Calculated properties

* tetragonal intermetallic Pd$_2$Ag$_2$Zn (#139): HSE06 (remark: without LO-TO splitting) highest Γ-point phonon frequency 208 cm^-1
* hexagonal Ti$_4$ZnInN$_2$ (titanium zinc indium nitride) (#187), -3% [1$\bar{1}$00] uniaxial strain: r²SCAN atomic volume 13.4 Å³/atom
* tetragonal Y$_2$OsAgC (yttrium osmium silver carbide) (#123): MACE-MPA-0 (machine-learned potential) atomic volume 19.5 Å³/atom
* monoclinic intermetallic Hg$_2$Ag$_3$ (#12), using the Au$_2$Ag$_3$ cell parameters: MACE-MPA-0 (machine-learned potential) wavenumber of the lowest-lying optical phonon at the Brillouin zone centre (negative if imaginary) 73.20 cm^-1
* monoclinic CaOBr (#12): PBEsol ΔE$_f$ -2.10 eV atom⁻¹
* ZrMo3S6Te2 (P3m1): BEEF-vdW ΔE$_f$ -0.80 eV atom⁻¹
* SiO2 (I-42d): PBEsol0 theoretical electronic band gap 8.46 eV [experiment: SiO2 (amorphous): band gap = 8.9 eV (approximate)]
* tetragonal Cs$_2$AlH$_5$ (cesium aluminum hydride) (#123): PBEsol theoretical minimum direct band gap 2.752 eV